Simulation summary

Task: estimate the kinetic Monte Carlo on the mean of r²SCAN and BEEF-vdW result for the ruthenium (0001) surface with adsorbed O from an O2 exposure of 1000 × 10⁻⁶ Torr·s at 250 K.
Answer: O_ads coverage 0.79 ML

Task: estimate the PET-MAD (a learned potential) result for a Σ13(320) grain boundary in Mo with C in hole 1 and C in hole 2 and C in hole 3 and C for its tight atom.
Answer: grain boundary segregation energy per defect -1.30 eV, E_GB -0.631 J/m² and GB expansion e_GB 0.695 Å

Q: What does LDA (VASP, on a learned potential's structure) give for a Σ11(113) grain boundary in iridium with phosphorus replacing the host atom at the most spacious site?
A: The grain boundary segregation energy per defect is -1.39 eV and the E_GB is -1.20 J/m².

Task: estimate the BEEF-vdW (Quantum ESPRESSO) result for O2 on a Zn monolayer on Ru(0001) under -3% strain with 1/4 ML of preadsorbed O.
Answer: E_a for O2 dissociation 0.00 eV, dissociative ΔE_ads of O2 -3.84 eV and surface work function (WF) before interaction with the incident O2 5.82 eV

Task: estimate the HSE06 result for B hopping along Si³⁺-O-Ge(for Si⁴⁺) at a Si(110)/SiO2 interface, model E (across 2: Si-O-Si 121°).
Answer: formation energy with respect to the atom in crystalline silicon 2.56 eV and reaction energy of the hop -0.923 eV

Task: estimate the PET-MAD (a learned potential, unrelaxed) result for S for Ge in plane 1 (site 1, with 1 Ti and 4 Ge as neighbours) at a contact of amorphous Ti0.50Ge0.50 on Ge, sample 1.
Answer: segregation energy with respect to a bulk site -1.45 eV

Task: estimate the kinetic Monte Carlo on the mean of r²SCAN and BEEF-vdW result for the molybdenum (110) surface with adsorbed O from an O2 exposure of 3 × 10⁻⁶ Torr·s at 350 K.
Answer: O_ads coverage 0.30 ML

Q: What does r2SCAN give for a Σ3(111) grain boundary in W, second form, with S for its roomy atom?
A: The grain boundary segregation energy per defect is -2.53 eV, the E_GB is 1.89 J/m², the GB expansion e_GB is 0.897 Å and the resistance-area product is 1.585 fΩ m².

Task: estimate the r²SCAN (VASP, unrelaxed) result for B for Ge in the film (site 3, with 4 Ti and 3 Si as neighbours) at a contact of amorphous Ti0.50(Si,Ge)0.50 on Si0.5Ge0.5, wide sample 3.
Answer: segregation energy with respect to a bulk site -0.945 eV and electron injection barrier shift 0.0319 eV

Q: What does r²SCAN (VASP, relaxed) give for interface sample 1 of amorphous Ti0.62(Si,Ge)0.38 on Si0.5Ge0.5 with the Si atom at site 4 in layer 1 (2 Ti and 3 Ge neighbours) replaced by P?
A: The segregation energy with respect to a bulk site is -1.11 eV, the electron injection barrier shift is -0.181 eV and the volume expansion caused by the dopant is -0.688 Å^3.

Task: estimate the PET-MAD (a learned potential) result for Te hopping along O-Si⁴⁺-O in amorphous SiO2, model C (around 38: Si-O-Si 127° and 138°).
Answer: reaction energy of the hop -1.71 eV and migration barrier 0.46 eV

Q: What does r²SCAN (VASP, relaxed) give for substitutional Sb on Si site 13 (6 Ti and 1 Si neighbors) in the film of the amorphous Ti0.50Si0.50/Si contact (sample 8)?
A: The segregation energy with respect to a bulk site is -1.14 eV, the electron injection barrier shift is -0.0189 eV and the volume expansion caused by the dopant is 3.62 Å^3.